DFT results

| Compound | Case | Functional | Remark | Barrier for a neighbouring Zr atom to hop in [eV] |
|---|---|---|---|---|
| Zr vacancy (V_Zr) in amorphous Zr41Si11N48 | averaged over the different sites | r²SCAN | not checked against measurements; a learned potential made the glass; sites were chosen for an easy hop of the host's atom | 1.97 |
| a vacancy of Zr in amorphous Ru50Zr50 | mean over sites | PBEsol on r²SCAN geometries | not checked against measurements; a learned potential made the glass; only 1 site gave a value; sites were chosen for an easy hop of the host's atom | 0.32 |
| Zr vacancy (V_Zr) in amorphous Zr61Ni39 | averaged over the different sites | PBEsol on r²SCAN geometries | not checked against measurements; a learned potential made the glass; only 2 sites gave a value; sites were chosen for an easy hop of the host's atom | 0.40 |